Simulation summary

monoclinic HfO2 [P21/c], cobalt incorporated on the hafnium sublattice (CoHf), charge -1, spin 2, about C1 symmetry, nucleus: O with 1 Co at 2.02 Å and 2 Hf at 2.02 to 2.03 Å, 2.02 Å from the atom with the most spin by PBEsol on HSE06 geometries -> isotropic ¹⁷O hyperfine coupling a -13.6 MHz, axial ¹⁷O hyperfine coupling b (A∥ = a + 2b) -5.60 MHz, quadrupole coupling eQVzz/h of ¹⁷O -1.89 MHz, net spin on the atom (in its Voronoi cell) 0.164 electrons
α-quartz SiO2, defect pair of nitrogen incorporated on the oxygen sublattice and nitrogen incorporated on the oxygen sublattice (NO–NO), charge -1, spin 1/2, about C1 symmetry, nucleus: O with 2 Si at 1.60 to 1.64 Å, 5.05 Å from the atom with the most spin by r2SCAN on HSE06 geometries (remark: HSE06, which gave the structure, may spread the hole too far; in a test radical the isotropic part was over 25% off the all-electron value) -> isotropic ¹⁷O hyperfine coupling a -5.89 MHz, axial ¹⁷O hyperfine coupling b (A∥ = a + 2b) -1.18 MHz